Calculated properties

formula, space group, case, method, remark, result
HfTaGe, I4/mmm, -, r²SCAN+rVV10, -, energy of formation -0.65 eV/atom
orthorhombic lanthanum indate, Pnma, -, r2SCAN, -, depth of the self-trapped hole's level 1.19 eV; hole self-trapping energy 0.239 eV
Cu2MgSnTe4, I-42m, -, HSE06, -, calculated least direct gap 0.93 eV; calculated band gap with spin-orbit coupling 0.71 eV
AgSb2Te3Cl, P21/m, -, r²SCAN+rVV10, -, energy of formation -0.28 eV/atom
skutterudite iridium triarsenide, -, -, r2SCAN, -, energy of formation -0.49 eV/atom
Cs4KBi4, C2/m, (100)-oriented surface, r²SCAN+rVV10, -, work function 1.71 eV
SrO3, Aea2, -, r²SCAN+rVV10, -, volume 14.0 Å³/atom
Mn2HfSe6, P-3m1, -, r²SCAN+U, the magnetic order is undecided, net moment 0.67 μB/atom
Mg2Cd2TeSe3, C2, P incorporated on the Se sublattice (P_Se), "the study of a defect (r²SCAN+rVV10, along one configuration coordinate)", -, "width of the defect's emission band at half its height, at 300 K 0.35 eV; defect's Huang-Rhys factor 14.9"
lautite (CuAsS), -, -, r²SCAN+rVV10, -, mean surface energy of the equilibrium shape 0.63 J/m²; share of the equilibrium shape on its main form of face 15 %; flatness of the equilibrium shape 1.076; elongation of the equilibrium shape 1.03; sphericity of the equilibrium shape 0.96; formation energy of a 5 nm particle -0.142 eV per atom
neodymium sulfide iodide, R-3m, -, r²SCAN+rVV10, 4f moments left out, net moment 0.00 μB/atom
ZrFe5Si3, P6_3/m, -, r2SCAN, -, volume 13.0 Å³/atom
Bi24AuSb7S48, P1, (111)-oriented surface, r²SCAN+rVV10, may be polar, surface energy 0.31 J/m2
Sr7PbMn4Sb4O24, I-4, -, r2SCAN, -, shear modulus 75 GPa; Young's modulus 192 GPa
Ti4Ga2AlGe5, I-4m2, (118)-oriented surface, r2SCAN, -, surface energy 1.47 J/m2
Sr2CuGeSi2, Fmmm, (110) surface, PBEsol, -, work function 3.39 eV
Ga2AlAsTe3, Cm, (010)-oriented surface, r²SCAN+rVV10, -, surface energy 0.53 J/m2
AgCu2GeTe4, I-42m, neutral Te vacancy, r²SCAN+rVV10, -, change of the net moment by a vacancy 0.00 μB
FeNiAs4, P2/m, (110)-oriented surface, r2SCAN, -, adsorption energy of whole NH3 in r2SCAN -0.78 eV
calcium-ferrite-type CaGa2O4, Pnma, "ion: Cu, by: interstitial, directions: 1", "a search for hops corrected in HSE06 (with a learned potential, which alone relaxed some or all structures)", -, "migration barrier for interstitial Cu along the easiest path, by HSE06 0.42 eV"
ZrMn6GaGe5, P-6m2, -, r2SCAN, -, calculated band gap 0.00 eV
MgAs2O6, P-31m, -, r2SCAN, -, bulk modulus 152 GPa
1T-platinum disulfide, P-3m1, "neutral S monovacancy (V_S), μ_S at the S-rich limit", r2SCAN, -, defect formation energy 2.00 eV
ZrTa2Se6, C2/m, -, r²SCAN+D4, -, exfoliation energy 17.6 meV/Å²; exfoliation energy without the dispersion term 5.7 meV/Å²